First-principles data

α-cristobalite SiO2(101) with 4.9 F per nm², recoil ejection of O from the surface, kick 50° from the outward normal at a random open azimuth to the O atom, which has 2 O-Si bonds to the surface and lies 1.42 Å below the highest atom, 1.63 nm² cell at 0 K, one trajectory after a recoil of 14.05 eV by r²SCAN molecular dynamics → m(O) within the atomic spheres at t = 6.75 fs 0.00 μB, m(O) within the atomic spheres at t = 14.6 fs 0.50 μB, m(O) within the atomic spheres at t = 27.37 fs 1.22 μB, m(O) within the atomic spheres at t = 48.18 fs 1.43 μB, m(O) within the atomic spheres at t = 79.83 fs 1.54 μB, m(O) within the atomic spheres at t = 109.83 fs 1.56 μB
CH3CH(CH3)O-covered Al-terminated γ-TiAl(110), periodic surface cell of 1.37 square nanometres by optB88-vdW//rev-vdW-DF2 (remark: not checked against measurements; the surface itself rearranges; at best metastable in rev-vdW-DF2; may be far too high, as forms that rebuild the surface were set aside) → E_f/adsorbate (mean) at 8.8 per nm², gas references CH4, H2O and H2 2.80 eV
amorphous In-Ga-O with In:Ga = 1:1, In atom (neighbours O at 2.00, 2.04, 2.23 and 2.39 Å; H at 1.81 Å; nearest metal Ga at 3.26 Å; 1.63 Å from the defect) at an O vacancy holding one H (charge -1; as H on metal; the missing O was bonded to 3 In; nearest metals In at 1.6 Å, In at 2.1 Å, Ga at 3.1 Å, In at 3.5 Å and In at 3.6 Å) by r²SCAN (remark: not checked against measurements; a learned potential made the glass; it may ionize in a larger cell; metals trap two of the electrons, and in HSE06 such forms are almost never as stable as charge +1; without the cell's charged background, about 0.2 eV higher per unit of positive charge; with the core hole its sign may differ) → In 1s BE shift (initial state only) vs. mean In BE of the defect-free film 0.20 eV, defect-induced initial-state shift in the In 1s binding energy of the same atom 0.54 eV
3C-SiC, Mo dopant on a Si site, N_defect = 1e20 cm^-3, charge state +2, free-carrier scattering omitted by r²SCAN + T-matrix and Boltzmann transport (remark: this method missed its lab check on dopants that give free carriers) → mean inverse phonon lifetime at 2 THz from the defect mass difference alone 0.47 ns⁻¹, mean inverse phonon lifetime at 3 THz from the defect mass difference alone 3.3 ns⁻¹, mean inverse phonon lifetime at 4 THz from the defect mass difference alone 19 ns⁻¹, mean inverse phonon lifetime at 6 THz from the defect mass difference alone 320 ns⁻¹, mean inverse phonon lifetime at 8 THz from the defect mass difference alone 97 ns⁻¹, mean inverse phonon lifetime at 12 THz from the defect mass difference alone 56 ns⁻¹
wurtzite GaN doped with 8.33% In on the cation sites, (0001) film, εxx = εyy = -1%, single SQS cell (Ga44In4N48) by r²SCAN+rVV10 (remark: not checked against measurements) → cell length a 3.175 Å, c-axis lattice constant 5.244 Å
isolated neutral Si–Pt atom pair, lowest-energy state found, zero impact parameter, as a function of c.m. collision energy by scalar-relativistic r²SCAN (remark: not checked against measurements) → minimum approach distance at an energy of 1000 eV 0.574 Å, minimum approach distance at an energy of 3000 eV 0.402 Å
single N-for-O substitution in an amorphous oxide with cation composition In:Ga:Zn = 4:2:3, O site, original bond lengths 1.85 Å (Ga), 2.09 Å (In), 2.14 Å (In), Fermi energy at the CBM, relative to ½N2 and ½O2 by DD-PBE0 (remark: a learned potential made the glass; not checked against measurements, and a related check on crystals missed; a single hole may be bound too weakly; one site in one model) → ΔEf (charge 0) 4.62 eV
amorphous InGaZnO4 (cooled at 270 K/ps), O atom (neighbours Zn at 1.90 Å (which has 3 O), Zn at 2.03 Å (4 O), In at 2.15 Å (3 O), Zn at 2.19 Å (5 O); 2.53 Å from the defect) at an O vacancy (charge +1; the missing O was bonded to 1 In and 3 Zn; nearest metals In at 1.6 Å, Zn at 1.9 Å, Zn at 2.3 Å, Zn at 2.4 Å and Ga at 3.6 Å) by LAK on r²SCAN geometries (remark: not checked against measurements; a learned potential made the glass; this form is never the stable one in HSE06) → ¹⁷O a_iso -45.1 MHz, ¹⁷O hyperfine principal value (smallest in magnitude) -30.4 MHz, ¹⁷O hyperfine coupling Ayy (intermediate-magnitude principal value) -30.6 MHz, ¹⁷O hyperfine principal value (largest in magnitude) -74.3 MHz
CH3C(C)C(CH)(CH3)O on Ru(0001) by optB88-vdW//rev-vdW-DF2 (remark: the same calculation in rev-vdW-DF2 missed its lab check) → energy of formation from CH4(g), H2O(g) and H2(g) 4.97 eV
SiMeCl3 adsorbed on Ir(111), with a quarter layer of O in fcc hollows (2×2), intact molecule, surface coverage 0.98 nm^-2 by r²SCAN+rVV10 (remark: at best metastable, as a reacted form is lower in r2SCAN+rVV10) → E_def(surface) 0.04 eV, adsorbate distortion energy 0.06 eV, interaction energy (E_int) of the distorted fragments, adsorbate and surface -0.87 eV, adsorption energy contribution from nonlocal vdW correlation -0.50 eV
aqueous [Fe(C2H2O2S)(H2O)4]⁺, octahedral, sextet, ligand bound by 1 carboxyl O and 1 thiol S; ligand, in any protonation state: thioglycolate by ωB97M-V/SMD//B3LYP-D4 with 12 explicit outer waters (remark: a ligand is largely a radical, so the oxidation state is only formal) → total IAO charge of the explicit outer hydration shell 0.50 e
β-Ga2O3 (C2/m) with Si on 8.33% of the Ga sites (3.2×10²¹ cm⁻³), periodic array of neutral dopants, site beside 4 O, at the undoped r2SCAN lattice, no spin-orbit coupling by LAK on r²SCAN geometries (remark: not checked against measurements) → electron–dopant scattering potential (rms matrix element × cell volume) for states 0.87 Å⁻¹ apart and 1.74 eV from the band edge 5 eV Å³
cubic HfN [Fm-3m, No. 225], neutral Hf monovacancy, Hf chemical potential set to that of the pure element by r²SCAN (remark: not checked against measurements) → formation enthalpy 1.29 eV
amorphous LaAlO3 with one added Cu atom, q = 0, cell-to-cell mean by DD-PBE0 on r²SCAN geometries (remark: not checked against measurements; a learned potential made the glass; charge or spin leaves the guest in some cells) → activation barrier for moving 10 Å from the ground-state site 1.49 eV
polar orthorhombic (Pca21) HfO2, clamped to the polar phase's (111) plane at +1% biaxial strain, in its own lowest orientation by r²SCAN+rVV10 → cell volume normalised by the number of cation sites 33.49 Å3, mean biaxial stress (tension positive) 3.9 GPa
hybrid organosilica glass (SiCOH) with CH2 substituted for one in four bridging oxygens (simulation cell Si32C16O48H32), reaction Si-C + H2O → Si-OH + H-C of one molecule with one Si-C bond, one representative site, d(Si–C) = 1.86 Å, attacked Si bound to 2 O + 2 C, leaving C to 2 H + 2 Si, ∠Si–C–X = 108°, 110°, 118° by r²SCAN+rVV10 (remark: this method missed its lab check on reaction energies; the glass is a bond-switching model) → reaction free energy ΔG (T = 25 °C, p = 1 bar for each gas) 0.19 eV, reaction free energy ΔG (T = 400 °C, p = 1 bar for each gas) 0.78 eV, reaction free energy ΔG (T = 900 °C, p = 1 bar for each gas) 1.53 eV
wurtzite AlN [P63mc], Ni on Al's site, net spin 2 μB at charge -1 and 1 μB at charge -2 by HISS (remark: such values missed their lab check) → vertical emission energy for radiative capture of an electron by the defect in charge state -1 0.69 eV, vertical absorption energy for exciting an electron from the defect at charge -2 to the conduction band 2.10 eV, vertical emission energy for radiative hole capture at charge state -2 4.52 eV, vertical absorption energy for exciting a valence band electron to the defect at charge -1 5.93 eV
hydroxylated monoclinic ZrO2 (-111) surface with a bridging OH density of 4.5 nm⁻², reaction O-H* + Ru(EtCp)2 → O-Ru(EtCp)* + EtCpH (Ru(EtCp)2 = bis(ethylcyclopentadienyl)ruthenium) at a full inhibitor layer of (dimethylamino)trimethylsilane (bound by SiMe3(NMe2) + H* → SiC3H9* + C2H7N; 3.0 per nm²), 1.33 nm² slab cell, gas phase at 10 Pa by transition-state theory on rev-vdW-DF2//r²SCAN+rVV10 (remark: not checked against measurements; from a constrained structure, not a true saddle; the final products' energy is unknown; with estimated vibrations) → log10 of the net rate per site in s⁻¹ at 150 °C, ignoring competing reactions -67.2, log10 of the net rate per site in s⁻¹ at 250 °C, ignoring competing reactions -54.7, log10 of the net rate per site in s⁻¹ at 350 °C, ignoring competing reactions -46.2
CH3OH adsorbed on the Al/Ni-terminated NiAl(110) surface by rev-vdW-DF2 → adsorption zero-point energy difference, adsorbed minus free state 0.04 eV, total net Bader charge summed over the adsorbate atoms -0.11 e, work function change upon adsorption at one adsorbate per 0.94 nm² -0.94 eV, harmonic ν_max of the adsorbate 3459 1/cm
amorphous In-Ga-Zn-O (In:Ga:Zn = 2:2:1), Ga atom (bonded to 5 O; 3.63 Å from the defect) at interstitial H (charge -1; as H on metal; nearest metals Ga at 1.7 Å, Zn at 1.7 Å, In at 3.0 Å, Ga at 3.0 Å and In at 3.2 Å) by HSE06 on r²SCAN geometries (remark: such values missed their lab check; a learned potential made the glass; usually not the lowest form at this charge; includes a lasting rearrangement of the glass) → ⁷¹Ga C_Q 17.1 MHz
InP(100)-(2×2), ending in P dimers with one H each, band of the bend of PH bonded to two In and P (the higher in wavenumber of 2 such; 4 modes per cell), slab model with a cell area of 1.4 nm² by r²SCAN+rVV10 → mean harmonic wavenumber weighted by IR intensity 752 1/cm, harmonic freq. (deuterated, H → D) 542 1/cm
Cu(111) (clean surface), reaction HfCp(NMe2)3 → C11H22HfN3* + H* (by C-H scission; HfCp(NMe2)3 = (cyclopentadienyl)tris(dimethylamido)hafnium) at a full inhibitor layer of pivalic acid (bound by tBuCOOH → C5H9O2* + ½ H2; 3.4 per nm²), 1.48 nm² slab cell, gas phase at 10 Pa by transition-state theory on optB88-vdW//r²SCAN+rVV10 (remark: not checked against measurements; an unconfirmed saddle; the inhibitors move aside, over an unknown barrier; with estimated vibrations) → Arrhenius activation energy at 250 °C, relative to the adsorbed state 1.51 eV, log10 of the surface reaction rate constant relative to the adsorbed state, k in s⁻¹, T = 250 °C -1.8, log10 of the fraction of impinging molecules that react at 250 °C -13.9
rock-salt ZrN [Fm-3m], Ta migration by the vacancy mechanism, path: the lowest for long-range travel, on Zr's site, paired with a vacancy of Zr by RPBE (remark: a rival form or path lies close; not checked against measurements) → activation volume for migration (positive when the barrier increases with pressure) 10.0 Å3, lowest slope of migration energy vs. tensile biaxial strain in the (001) plane among hop orientations -342 meV/%, maximum ∂Em/∂ε_biax over orientations, (001) plane, tensile strain positive -175 meV/%, lower limit over orientations of the slope of hopping barrier versus tensile strain, uniaxial loading along [100] -141 meV/%, (∂Em/∂ε)_max over orientations, uniaxial stress along [100], tension positive -3 meV/%
free-standing β-Ga2O3 (-201) slab (C2/m phase) with 6 cation layers, indexed on a 12.2 × 3.0 × 5.8 Å cell, 2×1 cell, with 1 × (O replaced by 2 F) on each face per 45 Å² cell by r²SCAN+rVV10 (remark: not checked against measurements; the k-mesh can miss a band edge) → bulk-referenced electron affinity (average of the two surfaces) 6.62 eV
amorphous In-Ga-Zn oxide (In:Ga:Zn = 1:1:2), O atom (bonded to 2 In and 2 Zn; 2.77 Å from the defect) at interstitial H (charge +1; as a hydroxyl; nearest metals Zn at 2.5 Å, Zn at 2.6 Å, In at 2.7 Å, In at 2.8 Å and Ga at 2.9 Å) by HSE06 on r²SCAN geometries (remark: such values missed their lab check; a learned potential made the glass; includes a lasting rearrangement of the glass) → ¹⁷O C_Q -3.20 MHz
P-doped wurtzite Al0.75Sc0.25N (4.17% anion substitution), cell and ions relaxed to zero stress, single Al36Sc12P2N46 SQS cell by HSE06 → c-axis longitudinal acoustic velocity with piezoelectric stiffening 9.48 km/s
Ge (Fd-3m) with Ga on 3.12% of the Ge sites (1.4×10²¹ cm⁻³), periodic array of neutral dopants, at the undoped r2SCAN lattice, no spin-orbit coupling, conduction band edge taken at L by LAK on r²SCAN geometries (remark: not checked against measurements) → p/NA 1
gaseous Ga(C5Me5), name: (pentamethylcyclopentadienyl)gallium by r²SCAN-D4//ωB97X-D3(BJ) (remark: not checked against measurements; a structure keeps a stray imaginary mode) → adiabatic ionization potential 7.09 eV
CH3CH2CH3 adsorbed on the Al/Rh-terminated RhAl(110) surface by rev-vdW-DF2 (remark: this method missed its lab check) → adsorption energy (negative values indicate binding) -0.38 eV, formation energy with CH4(g) and H2(g) as reference states 0.96 eV
trigonal Te, substitutional I by DD-RSH-CAM (remark: this method missed its lab check) → most positive stable charge 1 e, lowest stable defect charge state 0.00 e
zircon-type HfSiO4, N dopant on an O site, charge +2, spin 1/2, about C1 symmetry, nucleus: Si with 3 O at 1.59 to 1.60 Å and 1 N at 1.84 Å, 1.84 Å from the atom with the most spin by r²SCAN on HSE06 geometries (remark: a lower, rearranged state exists) → atomic spin population (Voronoi partitioning) -0.003 electrons
Pca21-phase ZrO2 with Ce on 12.5% of cation sites, the Ce dopants taking adjacent cation planes normal to the polar phase's c axis in succession, mechanically free, Zr28Ce4O64 cell, lowest of the unconstrained pathways found for reversing the polarization of 32 formula units by r²SCAN+rVV10 → cell volume per cation at the saddle point 34.82 Å3, calculated energy band gap (at the transition state) 2.43 eV